1. amorphous Ga-Zn-O with Ga:Zn = 1:1, Zn atom (bonded to 4 O; 2.92 Å from the defect) at an O vacancy holding two H (charge +2; as one H on metal and a hydroxyl; the missing O was bonded to 1 Ga and 2 Zn; nearest metals Ga at 1.7 Å, Zn at 2.1 Å, Zn at 2.1 Å, Zn at 2.9 Å and Zn at 3.8 Å): LAK on r²SCAN geometries (remark: such values missed their lab check; a learned potential made the glass) quadrupole coupling C_Q of ⁶⁷Zn 27.7 MHz